DFT results

| Crystal | Space group | System | Theory | Lowest direct exciton binding energy [eV] | Energy of the lowest optically active exciton [eV] | n at 589 nm including e–h interaction |
|---|---|---|---|---|---|---|
| Mg2HfTiO6 | R3 | -0.75% uniaxial strain along [0001] | HSE06+BSE | 1.175 | 4.442 | 2.185 |